silver manganese telluride AgMnTe2 (space group R3m, no. 160) | SevenNet-l3i5 (machine-learned potential) (remark: not the ground state) | formation enthalpy: -0.11 eV atom⁻¹